Computed values

Within DD-PBE0 on HSE06 geometries, the P_C–Mg_Si center in 4H-carborundum (4H polytype, charge 0, spin 1/2, on the quasi-cubic site of C and the quasi-cubic site of Si, about Cs symmetry, nucleus: Si with 4 C at 1.85 to 1.89 Å, 1.85 Å from the atom with the most spin, mean of 2 alike) (remark: the isotropic part lacks core polarization) is found to have an isotropic ²⁹Si hyperfine parameter A_iso of 25.5 MHz and a silicon-29 dipolar hyperfine coupling constant (A∥ − A_iso)/2 of -0.36 MHz.